Computed values

Compound  Space group  Case  Theory  Result
Li4AgCl5  I4/mmm, No. 139  carriers: both  a calculation of masses (PBEsol's bands fitted to HSE06's, with spin-orbit coupling only for holes)  assured N_v*K* for holes (HSE06) 5.9; smallest HSE06-calculated vertical energy distance from the hole band to the next band near the VB edge 1.13 eV
BaMg2P2  I4/mmm, No. 139  carriers: holes  a calculation of masses (PBEsol's bands fitted to HSE06's, with spin-orbit coupling)  assured N_v*K* for holes (HSE06) 4.5; smallest HSE06-calculated vertical energy distance from the hole band to the next band near the VB edge 0.81 eV
RaBaZnN2  C2/m, No. 12  -  DFT-HSE06  assured N_v*K* for holes (HSE06) 2; assured m*_DOS,h (HSE06) 2.32 m_e; HSE06 minimum same-k energy spacing from the lowest conduction band to the next near the conduction band minimum (up to 5 eV) 0.4 eV; averaged effective mass of the heavier carrier type with the HSE06 hybrid functional 1.47 m_e; e–h direction contrast at the HSE06 level 6